Computed values

Nb₂Ge (I4/mcm, #140), Ti at the Nb position, 1/16 substitution by DFT-HSE06 => average DOS within approximately ±0.4 eV of the Fermi level 0.535 states/eV per atom
Sc8C3N (R-3m) by DFT-HSE06 => average DOS within approximately ±0.4 eV of the Fermi level 0.340 states/eV per atom
La₆Ge₃I₅ (P-1, #2) by r²SCAN+SOC => average DOS within approximately ±0.4 eV of the Fermi level 0.248 states/eV per atom
Mg₂TaAlB₈ (P6/mmm, #191), neutral Al monovacancy, 48 atoms/cell by vdW-DF-cx => average DOS within approximately ±0.4 eV of the Fermi level 0.200 states/eV per atom